Calculated properties

A surface Rh atom (bonded to 9 Rh, and to O of the adsorbate; 0.1 Å above the adsorbate-free surface's top heavy atom; one of 2 alike) beside intact adsorbed RuO4 on bare (111)-oriented rhodium surface (coverage 1.01 per nm²) was studied in r2SCAN+rVV10 (remark: partly dissociated, with a bond stretched by over 18%; at best metastable, as a reacted form is lower), where its d_min(Rh–Rh) equals 2.66 Å, its d_max(Rh–Rh) equals 2.74 Å and its substrate–adsorbate bond distance d(Rh–O) equals 2.02 Å.